1. monoclinic Al4PAs3 in Pm, monoclinic: RPBE directional harmonic mean hole mass ⟨1/m_h*⟩⁻¹ 0.309 m_0
2. Al2InGaSe4, sheet: PBE+D3(BJ) (remark: doubtful) directional harmonic mean hole mass ⟨1/m_h*⟩⁻¹ 8.297 m_0
3. rhombohedral RbAgC2N2 in R-3, rhombohedral: DFT-PBE (remark: doubtful) directional harmonic mean hole mass ⟨1/m_h*⟩⁻¹ 2.432 m_0
4. monoclinic FePdAs2Se2 in P2_1, monoclinic: DFT-PBE (remark: doubtful: the gap is so narrow that the bands may be inverted) directional harmonic mean hole mass ⟨1/m_h*⟩⁻¹ 0.576 m_0
5. rhombohedral SbI3, free-standing 2D crystal, 2 monolayers: DFT (LDA) directional harmonic mean hole mass ⟨1/m_h*⟩⁻¹ 2.437 m_0
6. rhombohedral scandium zinc aluminum oxide (ScZnAlO4) in R3m, rhombohedral: DFT-PBE (remark: doubtful) directional harmonic mean hole mass ⟨1/m_h*⟩⁻¹ 1.971 m_0
7. monoclinic Hf3S4Se2 in Cm, monoclinic: PBE+D3(BJ) directional harmonic mean hole mass ⟨1/m_h*⟩⁻¹ 0.382 m_0
8. InGa3Se4 in Cm, sheet, 2 layers: PBE+D3(BJ) directional harmonic mean hole mass ⟨1/m_h*⟩⁻¹ 1.868 m_0
9. monoclinic gallium aluminum antimonide (Ga3Al5Sb8) in Cm, monoclinic: DFT (r2SCAN) directional harmonic mean hole mass ⟨1/m_h*⟩⁻¹ 0.138 m_0
10. orthorhombic In2TeS in Pmn2_1, orthorhombic: PW91 directional harmonic mean hole mass ⟨1/m_h*⟩⁻¹ 0.436 m_0
11. BiSbSe2Te in R3m, sheet, 1 layer: RPBE+D3 directional harmonic mean hole mass ⟨1/m_h*⟩⁻¹ 0.520 m_0
12. orthorhombic Hf2SiGeO8 in Immm, orthorhombic: mBJ directional harmonic mean hole mass ⟨1/m_h*⟩⁻¹ 2.027 m_0